rev-vdW-DF2 predicts that Co_2 cluster on Ge(100)-(2×1) with H on both dimer atoms, one apiece (lowest-energy configuration found, surface reaction allowed) (remark: the same calculation in r2SCAN+rVV10 missed its lab check; an atom lies within the surface; includes the cost of raising sunken adatoms to the surface; it reacts with the surface, and a lower structure may well be missing) has an Eb/n relative to isolated adatoms (positive = attractive) of 0.58 eV. RPBE gives Mn6 cluster adsorbed on the bare WC(0001) surface with W termination (lowest-energy geometry found, no chemical reaction with the support) (remark: the same calculation in r2SCAN+rVV10 missed its lab check; a larger cell may hold a lower, longer shape) an Eb/n relative to isolated adatoms (positive = attractive) of 0.40 eV, a detachment energy of one atom to an isolated adatom of 0.57 eV, a cohesive energy per atom of the adsorbed cluster, including its bonding to the surface, vs. free atoms (positive = bound) of 2.97 eV, an energy to split into supported clusters of 4 and 2 atoms of 1.03 eV and an energy to split into supported clusters of 3 and 3 atoms of 0.51 eV. rev-vdW-DF2 gives Mg_5 on hydroxylated monoclinic HfO2(-111), terminal OH density 2.3 nm⁻², bridging OH density 2.3 nm⁻² (lowest-energy geometry found, no chemical reaction with the support) (remark: the same calculation in r2SCAN+rVV10 missed its lab check) an Eb/n relative to isolated adatoms (positive = attractive) of 0.26 eV, a per-atom energy with the bulk metal as zero of 0.54 eV, a cohesive energy per atom of the adsorbed cluster, including its bonding to the surface, vs. free atoms (positive = bound) of 0.83 eV and an energy to split into supported clusters of 3 and 2 atoms of 0.33 eV. rev-vdW-DF2 predicts that a 2-atom W cluster on the bare GaN(10-10) surface (lowest-energy geometry found, no chemical reaction with the support) (remark: the same calculation in r2SCAN+rVV10 missed its lab check; the intact adatom is only metastable; rests on an intact structure that is metastable against reacting with the surface) has an Eb/n relative to isolated adatoms (positive = attractive) of 0.62 eV and a detachment energy of one atom to an isolated adatom of 1.25 eV. r2SCAN+rVV10 predicts that the Re_2 cluster supported on bare rutile TiO2(110) (lowest-energy geometry found, no chemical reaction with the support) (remark: this method missed its lab check; rests on an intact structure that is metastable against reacting with the surface; depends on the slab's thickness) has an Eb/n relative to isolated adatoms (positive = attractive) of 1.58 eV and a detachment energy of one atom to an isolated adatom of 3.15 eV. r2SCAN+rVV10 predicts that Ta_5/β-Si3N4(10-10) with surface NH2 and NH densities of 4.5 and 4.5 nm⁻², respectively (lowest-energy geometry found, no chemical reaction with the support) (remark: this method missed its lab check; may include a change of the surface itself; a much lower form may have been missed; rests on an intact structure that is metastable against reacting with the surface; the flat form may be barely stable, or a saddle; the flat form isn't level) has an Eb/n relative to isolated adatoms (positive = attractive) of 3.36 eV, a detachment energy of one atom to an isolated adatom of 4.86 eV, a per-atom energy with the bulk metal as zero of 3.04 eV, a cohesive energy per atom of the adsorbed cluster, including its bonding to the surface, vs. free atoms (positive = bound) of 5.27 eV and an energy to split into supported clusters of 3 and 2 atoms of 6.01 eV. r2SCAN+rVV10 predicts that a 4-atom Mn cluster on bare ZrN(100) (lowest form found, unreacted with the surface) (remark: this method missed its lab check) has an Eb/n relative to isolated adatoms (positive = attractive) of 0.58 eV, a detachment energy of one atom to an isolated adatom of 1.24 eV, a cohesive energy per atom of the adsorbed cluster, including its bonding to the surface, vs. free atoms (positive = bound) of 2.71 eV and an energy to split into supported clusters of 2 and 2 atoms of 1.23 eV. GGA-PBEsol gives a 4-atom Sb cluster on the bare GaAs(110) surface (lowest-energy geometry found, no chemical reaction with the support) (remark: the same calculation in r2SCAN+rVV10 missed its lab check) an Eb/n relative to isolated adatoms (positive = attractive) of 0.85 eV, a detachment energy of one atom to an isolated adatom of 1.74 eV, a cohesive energy per atom of the adsorbed cluster, including its bonding to the surface, vs. free atoms (positive = bound) of 3.07 eV and an energy to split into supported clusters of 2 and 2 atoms of 1.67 eV. RPBE gives a 3-atom Ag cluster on Rh(111) (lowest form found, unreacted with the surface) (remark: the same calculation in r2SCAN+rVV10 missed its lab check) an Eb/n relative to isolated adatoms (positive = attractive) of 0.09 eV, a detachment energy of one atom to an isolated adatom of 0.18 eV, a per-atom energy with the bulk metal as zero of -0.04 eV and a cohesive energy per atom of the adsorbed cluster, including its bonding to the surface, vs. free atoms (positive = bound) of 2.06 eV. r2SCAN+rVV10 predicts that a 6-atom zinc cluster on oxygen-covered Ru(0001) (1/4 monolayer, hcp hollows, 2×2) (lowest-energy geometry found, no chemical reaction with the support) (remark: this method missed its lab check; a larger cell may hold a lower, longer shape; rests on an intact structure that is metastable against reacting with the surface; the slab's magnetism may be an artefact) has an Eb/n relative to isolated adatoms (positive = attractive) of 0.29 eV, a detachment energy of one atom to an isolated adatom of 0.45 eV, a per-atom energy with the bulk metal as zero of -0.08 eV, a cohesive energy per atom of the adsorbed cluster, including its bonding to the surface, vs. free atoms (positive = bound) of 1.77 eV, an energy to split into supported clusters of 4 and 2 atoms of 0.46 eV and an energy to split into supported clusters of 3 and 3 atoms of 0.74 eV. r2SCAN+rVV10 predicts that a 4-atom Zn cluster on bare TiN(100) (lowest form found, unreacted with the surface) (remark: this method missed its lab check) has an Eb/n relative to isolated adatoms (positive = attractive) of 0.54 eV, a detachment energy of one atom to an isolated adatom of 1.09 eV, a per-atom energy with the bulk metal as zero of 0.73 eV, a cohesive energy per atom of the adsorbed cluster, including its bonding to the surface, vs. free atoms (positive = bound) of 0.96 eV and an energy to split into supported clusters of 2 and 2 atoms of 1.32 eV. RPBE gives a 2-atom Re cluster on the bare TaC(100) surface (lowest-energy geometry found, no chemical reaction with the support) (remark: the same calculation in r2SCAN+rVV10 missed its lab check) an Eb/n relative to isolated adatoms (positive = attractive) of 0.99 eV, a detachment energy of one atom to an isolated adatom of 1.98 eV, a per-atom energy with the bulk metal as zero of 2.43 eV and a cohesive energy per atom of the adsorbed cluster, including its bonding to the surface, vs. free atoms (positive = bound) of 4.62 eV. GGA-PBEsol gives a 2-atom Sb cluster on θ-TaN(0001) with a full layer of NH in the sites of the next N (lowest-energy geometry found, no chemical reaction with the support) (remark: the same calculation in r2SCAN+rVV10 missed its lab check; an idealized termination) an Eb/n relative to isolated adatoms (positive = attractive) of 1.00 eV, a detachment energy of one atom to an isolated adatom of 2.01 eV and a cohesive energy per atom of the adsorbed cluster, including its bonding to the surface, vs. free atoms (positive = bound) of 1.92 eV. rev-vdW-DF2 gives a 3-atom W cluster on bare monoclinic ZrO2(-111) (lowest form found, unreacted with the surface) (remark: the same calculation in r2SCAN+rVV10 missed its lab check; rests on an intact structure that is metastable against reacting with the surface) an Eb/n relative to isolated adatoms (positive = attractive) of 2.18 eV, a detachment energy of one atom to an isolated adatom of 3.43 eV, a per-atom energy with the bulk metal as zero of 3.46 eV and a cohesive energy per atom of the adsorbed cluster, including its bonding to the surface, vs. free atoms (positive = bound) of 5.27 eV. RPBE predicts that a 5-atom Ag cluster on the bare RuO2(110) surface (lowest-energy geometry found, no chemical reaction with the support) (remark: the same calculation in r2SCAN+rVV10 missed its lab check; the slab's magnetism may be an artefact) has an Eb/n relative to isolated adatoms (positive = attractive) of 0.59 eV, a detachment energy of one atom to an isolated adatom of 0.89 eV, a per-atom energy with the bulk metal as zero of 0.43 eV, a cohesive energy per atom of the adsorbed cluster, including its bonding to the surface, vs. free atoms (positive = bound) of 1.59 eV and an energy to split into supported clusters of 3 and 2 atoms of 0.39 eV. rev-vdW-DF2 predicts that In_4 cluster on monolayer MoSe2 (lowest-energy geometry found, no chemical reaction with the support) (remark: the same calculation in r2SCAN+rVV10 missed its lab check) has an Eb/n relative to isolated adatoms (positive = attractive) of 0.52 eV, a detachment energy of one atom to an isolated adatom of 1.14 eV, a cohesive energy per atom of the adsorbed cluster, including its bonding to the surface, vs. free atoms (positive = bound) of 1.69 eV and an energy to split into supported clusters of 2 and 2 atoms of 1.46 eV. r2SCAN+rVV10 predicts that a 3-atom Co cluster on the bare AlN(10-10) surface (lowest-energy geometry found, no chemical reaction with the support) (remark: this method missed its lab check) has an Eb/n relative to isolated adatoms (positive = attractive) of 0.63 eV, a detachment energy of one atom to an isolated adatom of 0.87 eV and a cohesive energy per atom of the adsorbed cluster, including its bonding to the surface, vs. free atoms (positive = bound) of 3.35 eV. HSE06+D3(BJ)//r2SCAN+rVV10 predicts that a 4-atom Cu cluster on bare Si(100), with buckled dimers (p(2×2)) (lowest form found, unreacted with the surface) (remark: the same calculation in r2SCAN+rVV10 missed its lab check; may include a change of the surface itself; an atom lies within the surface; includes the cost of raising sunken adatoms to the surface; the intact adatom is only metastable) has an Eb/n relative to isolated adatoms (positive = attractive) of 0.36 eV. r2SCAN+rVV10 gives 4-atom Mn nanocluster on adsorbate-free beta-Mo2N(001) (lowest-energy geometry found, no chemical reaction with the support) (remark: this method missed its lab check; the slab's magnetism may be an artefact; a cluster changed between flat and heaped in this method; its magnetic state differs between methods) an Eb/n relative to isolated adatoms (positive = attractive) of 0.42 eV, a cohesive energy per atom of the adsorbed cluster, including its bonding to the surface, vs. free atoms (positive = bound) of 3.27 eV and an energy to split into supported clusters of 2 and 2 atoms of 1.03 eV. GGA-PBEsol predicts that a 5-atom Pd cluster on α-cristobalite SiO2(101) with 2.4 OSiMe3 and 2.4 OH per nm² (lowest form found, unreacted with the surface) (remark: the same calculation in r2SCAN+rVV10 missed its lab check; may include a change of the surface itself; an atom lies within the surface; rests on an intact structure that is metastable against reacting with the surface; the program warned about an electronic state; a cluster reacted with the surface in this method; the flat form isn't level) has an Eb/n relative to isolated adatoms (positive = attractive) of 0.48 eV, a detachment energy of one atom to an isolated adatom of 0.85 eV and an energy to split into supported clusters of 3 and 2 atoms of 1.63 eV. GGA-PBEsol gives a cluster of 2 Mn atoms on W(110) precovered with 0.5 ML of O at threefold sites in a (2×1) pattern (lowest-energy configuration found, surface reaction allowed) (remark: the same calculation in r2SCAN+rVV10 missed its lab check; it reacts with the surface, and a lower structure may well be missing) an Eb/n relative to isolated adatoms (positive = attractive) of 0.12 eV and a cohesive energy per atom of the adsorbed cluster, including its bonding to the surface, vs. free atoms (positive = bound) of 3.24 eV. r2SCAN+rVV10 predicts that Pd6 cluster on Ag(111) (lowest-energy geometry found, no chemical reaction with the support) (remark: this method missed its lab check; rests on an intact structure that is metastable against reacting with the surface) has an Eb/n relative to isolated adatoms (positive = attractive) of 0.60 eV, a detachment energy of one atom to an isolated adatom of 0.85 eV, a cohesive energy per atom of the adsorbed cluster, including its bonding to the surface, vs. free atoms (positive = bound) of 3.66 eV, an energy to split into supported clusters of 4 and 2 atoms of 1.23 eV and an energy to split into supported clusters of 3 and 3 atoms of 1.26 eV. RPBE gives a 3-atom Ta cluster on bare NiAl(110) (lowest form found, unreacted with the surface) (remark: the same calculation in r2SCAN+rVV10 missed its lab check) an Eb/n relative to isolated adatoms (positive = attractive) of 1.06 eV, a detachment energy of one atom to an isolated adatom of 2.11 eV, a per-atom energy with the bulk metal as zero of 1.88 eV and a cohesive energy per atom of the adsorbed cluster, including its bonding to the surface, vs. free atoms (positive = bound) of 5.60 eV. HSE06+D3(BJ)//r2SCAN+rVV10 gives a supported Zn_6 cluster on hydroxylated α-Al2O3(0001) at a bridging-OH density of 15.3 nm⁻² (lowest-energy geometry found, no chemical reaction with the support) (remark: the same calculation in r2SCAN+rVV10 missed its lab check) an Eb/n relative to isolated adatoms (positive = attractive) of 0.13 eV, a cohesive energy per atom of the adsorbed cluster, including its bonding to the surface, vs. free atoms (positive = bound) of 0.49 eV and an energy to split into supported clusters of 4 and 2 atoms of 0.28 eV.